splitting of surface-bound Ir(CH2CHCH2) into one iridium adatom and adsorbed CH2CHCH2 on the silicon-terminated (011) face of IrSi (unit-cell edges b < a < c) by RPBE//rev-vdW-DF2 (remark: this method puts whole depositions too far uphill) -> reaction energy relative to isolated adsorbed species, without coadsorbate interactions 0.91 eV
the reaction SiH4* + Cl* → SiH3* + HCl* on Si-terminated Mo3Si(110) by rev-vdW-DF2 -> breaking Si-H bond distance at the TS 2.09 Å, hydrogen-chlorine distance in the activated complex (bond being formed) 1.51 Å, imaginary frequency of the transition state (magnitude, rigid slab) 501 cm⁻¹, Bader charge on the adsorbate in the transition state (net) -0.44 e, ZPE correction to the forward barrier -0.12 eV
fluorinated α-Al2O3(0001), with 15.3 bridging F per nm², band of the antisymmetric Al-F stretch of F bonded to two Al (mixed with the motion of the slab's own bonds; skeletal bend at Al bonded to three F and three O; the lower in wavenumber of 2 such; 8 modes per cell), 1.4 nm² surface cell by r2SCAN+rVV10 (remark: less sure, as it couples to atoms that were held) -> participation of the named motion in the band 54 %
a-InGaZnO4 model prepared by cooling at 3 K/ps, Ga atom (bonded to 4 O; 3.00 Å from the defect) at an O vacancy holding one H (charge +1; as H on metal; the missing O was bonded to 1 In, 1 Ga and 2 Zn; nearest metals Zn at 1.7 Å, Zn at 1.8 Å, Ga at 2.1 Å, In at 3.0 Å and Zn at 3.2 Å) by HSE06 on r2SCAN geometries (remark: such values missed their lab check; a learned potential made the glass; includes a lasting rearrangement of the glass) -> ⁷¹Ga quadrupole coupling constant (C_Q) 16.3 MHz
β-Si3N4(0001) with respective NH2 and NH surface densities of 6.0 and 6.0 nm⁻², reaction N-SiH3* + NH2 → N-SiH2* + NH3 (hydrogen abstraction by a radical; following N-H* + SiH3(NiPr2) → N-SiH3* + HNiPr2; the grafted Si is bonded to one NH of the surface), cell area 1.50 nm² by HSE06-D3(BJ)//r2SCAN+rVV10 with a CCSD(T) cluster correction (remark: not checked against measurements; no other adsorption site was searched) -> energy of adsorption of the unreacted species (exothermic taken as negative) -0.08 eV
InAl7N8 [Cm], Pb on In's site, an ordered alloy by HSE06 -> nearest-neighbor Pb-N distance (charge state +1) 2.09 Å, off-center displacement of Pb (charge state +1) 0.01 Å, nearest-neighbor Pb-N distance (charge state 0) 2.18 Å, off-center displacement of Pb (charge state 0) 0.07 Å, nearest-neighbor Pb-N distance (charge state -1) 2.22 Å, off-center displacement of Pb (charge state -1) 0.14 Å
zinc blende Ge0.5Si0.5, point defect Er(Si), 1×10²⁰ cm⁻³ of off-center erbium in the +1 charge state, ordered host model, no scattering by free electrons or holes by HSE06 (partly with r2SCAN force constants) + T-matrix and Boltzmann transport (remark: the same calculation in r2SCAN missed its lab check on dopants that give free carriers; rough, as its electronic state depends on the k-points; the real, disordered material conducts heat much less well) -> κ_L reduction at 300 K 80 %, added lattice thermal resistivity Δ(1/κ_L) at 300 K 31 m K/kW
hydroxylated bixbyite Y2O3(111), with 3.1 bridging OH per nm², surface O atom (bonded to 4 Y; 1.8 Å below the surface's top heavy atom; one of 12 alike) by r2SCAN on r2SCAN+rVV10 geometries -> ground-state q_Bader(O) -1.47 e, final-state Bader charge of O, including the core-hole charge -0.87 e, max–min spread in initial-state O 1s chemical shifts among like atoms 0.41 eV
lead (Pb) [No. 225], (111) face, without surface reconstruction by RPBE on rescaled PBEsol geometries (remark: not checked against measurements) -> γ_surf 0.2 J/m^2 [expt.: Pb (Fm-3m): mean surface energy 0.56 J/m² (generally measured just below melting point)]
polar orthorhombic (Pca21) ZrO2 with Nb on 12.5% of the cation sites and compensating vacancies on 3.12% of the cation sites, stress-free, one quasi-random Zr27Nb4O64 cell by HSE06 (remark: not checked against measurements) -> calculated energy gap (counting any defect levels) 4.6 eV
baddeleyite-type hafnium oxide, point defect Mg(Hf), charge-state-specific ground-state geometry by HSE06 (remark: not checked against measurements) -> algebraically smallest eigenvalue of P_ij, the elastic dipole tensor, in the 0 charge state (positive if the crystal expands) -5.9 eV, intermediate eigenvalue of the elastic dipole tensor in charge state 0 (positive for lattice expansion) -2.2 eV, highest principal component of the elastic dipole tensor, P_max (charge state 0, positive for expansion of the host) 5.3 eV
(CH3)3CN adsorbed on Si-terminated tetragonal MoSi2(112) by RPBE//rev-vdW-DF2 (remark: the same calculation in rev-vdW-DF2 missed its lab check) -> formation energy relative to CH4(g), NH3(g) and H2(g) 3.59 eV
the reaction Ru(acac)* → Ru(CH3C(O)CHC(CH2)O)* + H* on Ru(10-15), acac: acetylacetonate by rev-vdW-DF2 (remark: this method puts whole depositions too far uphill) -> reaction energy relative to isolated adsorbed species, without coadsorbate interactions -0.71 eV
amorphous Ga-Zn oxide (Ga:Zn = 5:1), O atom (bonded to 2 Ga and 1 Zn; 2.80 Å from the defect) at an O vacancy (charge +2; the missing O was bonded to 3 Ga and 1 Zn; nearest metals Ga at 2.1 Å, Ga at 2.3 Å, Ga at 2.8 Å, Zn at 2.9 Å and Ga at 3.1 Å) by r2SCAN (remark: such values missed their lab check; a learned potential made the glass; includes a lasting rearrangement of the glass) -> ¹⁷O quadrupolar coupling constant C_Q 5.37 MHz, asymmetry parameter of the nuclear quadrupole interaction 0.70
transition state for diffusion of B into the Al-terminated θ-CuAl2(001) surface, B areal density 1.4 × 10¹⁴ cm⁻², lowest-energy subsurface site no deeper than 2.15 Å ↔ lowest-energy site at 2.15–4.3 Å depth by rev-vdW-DF2 -> largest atomic displacement in the host lattice 0.55 Å, elastic strain energy stored in the host lattice 0.90 eV
gas-phase dissociation TiCl3(NHtBu) → TiCl3 + NHtBu by ωB97M-V//ωB97X-D3(BJ) (remark: not checked against measurements) -> bond dissociation energy at 0 K 3.16 eV